Calculated properties

According to DD-RSH-CAM, the point defect Bᵢ in romarchite (tin(II) oxide) (remark: a lower state may be missing; a charge may not be stable; a further charge may be stable; this method missed its lab check) has a most positive thermodynamically stable charge state of 1 e.

According to HSE06, the point defect Mnᵢ in cubic boron nitride has a Mn–B nearest-neighbour bond length for charge +2 of 1.81 Å, a Mn–B nearest-neighbour bond length for charge +1 of 1.78 Å, a Mn–B nearest-neighbour bond length for charge 0 of 1.78 Å and a Mn–B nearest-neighbour bond length for charge -1 of 1.81 Å.

According to rev-vdW-DF2, the OH* to H* + O* step over Al-terminated D023 ZrAl₃(110) has a d_TS(O-H), breaking bond of 1.35 Å, an absolute value of the transition-state imaginary frequency, frozen slab of 1403 cm^-1, a net Bader charge of the adsorbate at the transition state of -1.49 e and a zero-point vibrational energy correction to the forward reaction barrier of -0.18 eV.

According to r2SCAN-D4/SMD//B3LYP-D4, aqueous Si–Si oxidation with ClO⁻ as the oxidant at the Si(OH)F-Si edge unit of a Si(100) cluster model (ten-atom Si cage, dangling bonds saturated with hydrogen) (3 further explicit waters, etchant at 1 mol/L, multistep oxidation) (remark: this method missed its lab check; the change with temperature is unreliable; rough, as its top isn't a saddle; only the oxidant's O transfer was searched, and its Cl transfer may be much faster) has a common logarithm of the transition-state theory (TST) rate per bond per second in 1 molar etchant at 80 °C of 7.5.

According to HSE06 ΔSCF on r2SCAN+rVV10 geometries, an O atom (in C6H19N3OTa; bonded to H and Ta; accepting an H bond from O, donating an H bond to O) of the adsorbed product of the step O-Ta(NMe2)4* + H2O → O-Ta(NMe2)3(OH)* + HNMe2 (earlier: Ta(NMe2)5 binds at O-H and loses NMe2 as HNMe2) on Ta₂O₅ (amorphous, 4.7 surface OH per nm²) (coverage 0.79 per nm²) (remark: its lab check passed, but had no case like this; one small patch, and a learned potential made the glass; the surface is metastable, as it has a lower form; the product may have lower forms) has a BE(O 1s) relative to E_vac of the surface prior to adsorption (single-line experimental calibration) of 535.99 eV and an O 1s core-level shift with respect to the substrate line of 0.68 eV.

According to r2SCAN ΔSCF on r2SCAN+rVV10 geometries, an O atom (in AlClHO; bonded to H and Al; accepting an H bond from O) of the adsorbed product of the step O-AlMeCl* + H2O → O-AlCl(OH)* + CH4 (earlier: AlMe2Cl monomer binds at O-H and loses Me as CH4) on hydroxyl-terminated hexagonal La₂O₃(0001) with a surface OH density of 10.0 nm⁻² (coverage 0.83 per nm²) (remark: its lab check passed, but had no case like this; one of several forms of this termination; the surface is metastable, as it has a lower form; the substrate's O line converged slowly; the product may have lower forms) has an O 1s initial-state shift vs. the substrate line of 1.15 eV.

At the HSE06 level, Zn on Hf's site near the interface of amorphous HfO2 on amorphous InGa3Zn2O8 (0.9 Å into the amorphous HfO2 from interface 2, at a site bonded to 6 O) (remark: one site in one model) shows a M_tot (spin) for charge state 0 of 0.00 Bohr magnetons, a closest-neighbor bond length of the Zn atom, to O, charge state 0 of 1.884 Å and a Q(Zn) from IAO analysis, charge state 0 of 1.52 e.

At the HSE06 level, a Ga vacancy near the interface of SiO2 on the polar faces of GaN (0.6 Å into the GaN from interface 1, the Ga face, (0001), of GaN against SiO2, at a site bonded to 3 N + 1 O) (remark: one site in one model; a metastable level; a nearby site is lower; a lower state of another sort isn't counted; includes a wider rearrangement of the stack; this method missed its lab check) shows a defect transition level above the valence band of GaN for charge -1 → -2, without lattice relaxation after the transition of 2.80 eV, a relaxation energy after the vertical transition from charge -1 to -2 of 0.77 eV, a defect transition level above the valence band of GaN for charge -2 → -1, without lattice relaxation after the transition of 1.37 eV, a relaxation energy after the vertical transition from charge -2 to -1 of 0.67 eV and a configuration coordinate displacement ΔQ for the -1/-2 transition of 2.1 amu^½ Å.

At the HSE06-D3(BJ)//r2SCAN+rVV10 level, the etch step (*N)(*O)2Si(NH2) + HF(g) → (*N)(*O)SiF(NH2) + *OH (HF breaking the Si-O back bond, with a neighbouring group of the surface as the proton's relay) on amorphous Si₂N₂O surface with 1.7 NH₂/nm², 3.4 OH/nm² and 3.4 NH/nm² (at the Si that starts bonded to O at 1.63, O at 1.64, N at 1.71 and N at 1.72 Å, whose 1.63 Å bond breaks, 1.18 nm² cell) (remark: one patch of a glass that a learned potential made; one site of one small amorphous model; the surface is metastable, as it has a lower form) shows a calculated band gap of the thin slab before the reaction step, including surface states of 5.19 eV, an E_HOMO (slab, before reaction, vs. vacuum) of -6.25 eV and a lowest unoccupied orbital energy of the initial slab on the absolute vacuum scale of -1.06 eV.

According to r2SCAN, vacancy-mediated migration of antimony in Ti₃SiC₂ (titanium carbosilicide) (P6₃/mmc) (on Si's site, paired with a vacancy of Si) (remark: this method missed its lab check; diffusion in real samples may be far faster) has an E_a for diffusion, equilibrium c_v, vs. bulk Si of 2.65 eV.

At the r2SCAN level, the point defect Agᵢ in α-gallium sesquioxide shows a QTAIM charge of the Ag atom with the defect in the +4 charge state of 1.33 e, a QTAIM charge of the Ag atom with the defect in the +3 charge state of 1.16 e, a QTAIM charge of the Ag atom with the defect in the +2 charge state of 0.87 e and a QTAIM charge of the Ag atom with the defect in the +1 charge state of 0.55 e.

At the r2SCAN-D4//rev-vdW-DF2 level, the sublimation Zn2(C6H19N4Si)2(hmds)2(s) → Zn2(C6H19N4Si)2(hmds)2(g) (C6H19N4Si has SMILES CN(C)[Si]([NH-])(N(C)C)N(C)C) (molecular crystal, space group P21/c, 2 formula units per primitive cell) (remark: the same calculation in rev-vdW-DF2 missed its lab check on differences between like compounds) shows an electronic energy change on sublimation (no vibrational terms) of 172.0 kJ/mol, an approximate solid-to-gas enthalpy change at 298 K (static energy change − 2RT) of 167.0 kJ/mol and a D4 vdW part of the vibrationless sublimation energy of 129.6 kJ/mol.

At the r2SCAN+rVV10 level, one He atom in vitreous GeSe₂ (at one cell's lowest site, centred 3.54 Å from the nearest atom of the undisturbed glass, closest contact He to Se 3.54 Å) (remark: not checked against measurements; a learned potential made the glass) shows a binding energy of the dissolved species in the host (free gas as zero, negative if bound) of -0.03 eV and a zero-point energy (ZPE) contribution to the energy of solution of 0.01 eV.

According to r2SCAN, hydrogen interstitial in a-SnO₂ (mean over sites) (remark: a learned potential made the glass; not checked against measurements; the RPA puts such levels lower in energy) has a level depth E_C − ε(+1/-1) with charge -1 limited to the hydride form of -1.62 eV.

At the r2SCAN level, an O atom (bonded to 2 Ga and 1 Zn; to 3 Ga and 1 Zn without the defect; 3.06 Å from the defect) at an O vacancy (charge +2; the missing O was bonded to 2 Ga and 1 Zn; nearest metals Ga at 2.1 Å, Zn at 2.1 Å, Ga at 2.5 Å, Zn at 2.8 Å and Ga at 3.1 Å) in amorphous gallium-zinc oxide (2:1 Ga:Zn) (remark: not checked against measurements; a learned potential made the glass; includes a lasting rearrangement of the glass; without the cell's charged background, about 0.2 eV higher per unit of positive charge; with the core hole its sign may differ) shows an O 1s binding energy shift in the initial-state approximation, relative to the O mean in the pristine film of 0.21 eV and an initial-state O 1s core-level binding energy shift relative to the same atom in the defect-free structure of -0.04 eV.

At the LDA level, polar orthorhombic (Pca21) HfO₂ with Y on 6.25% of the cation sites and compensating vacancies on 1.56% of the O sites ((001) film at -3% biaxial strain, one quasi-random Hf30Y2O63 cell, uniform polarization reversal with the polar and spacer layers swapping roles) (remark: not checked against measurements) shows a polarization switching barrier of 60.2 meV per formula unit, an energy difference between the reversed and initial states at fixed dopant positions of 26.4 meV per formula unit and a P_s along c (ΔP/2) of 58.5 μC/cm².

According to r2SCAN+rVV10, the reaction La-O-H* + Zr(NMe2)4 → La-O-Zr(NMe2)3* + HNMe2 (next cycle's ligand exchange; following O-H* + LaCp3 → O-La(C5H5)2* + CpH and then O-La(C5H5)2* + H2O → O-La(C5H5)(OH)* + CpH and then O-La(C5H5)(OH)* + H2O → O-La(OH)2* + CpH; the grafted La is bonded to two O and two OH of the surface) on α-cristobalite SiO2(101) with 4.9 single silanols per nm² (1.63 nm² cell) (remark: the starting surface has a lower form) has a pre-reaction HOMO level of the slab relative to E_vac of -7.07 eV, a position of the initial slab's lowest empty electronic state relative to E_vac of -1.37 eV and an out-of-plane dipole moment change per cell from the starting surface to the transition state (outward positive) of 0.45 e Å.

At the r2SCAN level, an O atom (bonded to 3 Ga; 2.04 Å from the defect) at interstitial H (charge -1; as a hydroxyl; nearest metals Ga at 2.3 Å, Ga at 2.8 Å, Ga at 2.8 Å, Ga at 2.8 Å and Ga at 3.2 Å) in amorphous In-Ga oxide (In:Ga = 1:5) (remark: not checked against measurements; a learned potential made the glass; the structure isn't a minimum in HSE06; metals trap two of the electrons, and in HSE06 such forms are almost never as stable as charge +1; without the cell's charged background, about 0.2 eV higher per unit of positive charge; with the core hole its sign may differ) shows an O 1s binding energy shift in the initial-state approximation, relative to the O mean in the pristine film of -0.53 eV and an initial-state O 1s core-level binding energy shift relative to the same atom in the defect-free structure of -0.18 eV.

At the PBEsol with spin–orbit coupling + Landauer transport level, F at the Σ3 (111) symmetric tilt boundary about [1-10] in bcc W (interstitial, 2.87 solute atoms per nm²) (remark: the same calculation in r2SCAN missed its lab check on pure metals' clean boundaries; the solute changed the boundary's structure; the functionals differ widely on the added resistance; may not be converged) shows an increase in resistance-area product over the clean boundary of 0.030 fΩ m², an areal resistance of 1.48 fΩ m², a mean electron reflectance of 53.9 % and an area-normalised Landauer conductance, G/A of 0.3651 ×10¹⁵ S/m².

At the DD-RSH-CAM level, the point defect Y(Ga) in Ga₇AlAs₈ (F-43m) (an ordered alloy, on the 24g site with 4 As neighbours at a mean 2.46 Å) shows an Y–As nearest-neighbour bond length for charge 0 of 2.69 Å and an Y displacement from the ideal lattice site, charge state 0 of 0.13 Å.

At the TASK level, In_Hf defect near the interface between amorphous HfO₂ and the amorphous InGaZn₄O₇ beneath it (2.0 Å into the amorphous HfO2 from interface 2, at a site bonded to 8 O) (remark: one site in one model; the glass itself may hold the carrier; includes a wider rearrangement of the stack; not converged with the cell's size; the same calculation in HSE06 missed its lab check) shows a (0/-1) charge transition level above the a-InGaZn₄O₇ VBM of 0.40 eV.

According to CCSD(T) with measured sublimation enthalpies, the reaction Ir(cod)Cp(g) + 69/2 O3(g) → Ir(s) + 13 CO2(g) + 69/2 O2(g) + 17/2 H2O(g) (cod: 1,5-cyclooctadiene) has a ΔH(298 K) of reaction of -129.86 eV.

According to DD-r2SCAN, V(Cd)-V(Te) in CdTe (cadmium(II) telluride) (in its lowest form at each charge) (remark: not checked against measurements) has a relaxation volume of the defect with charge 0 of -3.3 Å^3, a biaxial strain coefficient of the formation energy, (001) plane, tensile strain positive, charge state q = 0 of 6 meV/%, a lowest slope of formation energy vs. tensile strain among defect orientations, uniaxial stress along [110], charge 0 of -2 meV/% and a strain derivative of the defect formation energy for uniaxial stress along [110] (tensile strain positive), charge state 0, maximum over defect orientations of 7 meV/%.

According to ωB97X-D3(BJ), the product adduct in the gas-phase ligand-exchange reaction of TaH(CH₃O)₄ with AlH₃ to give TaH₂(CH₃O)₃ and AlH₂(CH₃O) (singlet) has a ΔS(298 K, 1 bar) relative to separated reactants of -165.9 J/(mol K), an O···Al separation in the additional bonding contact between the reactants of 1.83 Å, a Mayer bond order of the additional O–Al bond between the two reactants of 0.65 and a Hirshfeld fragment charge (first reactant) of 0.12 e.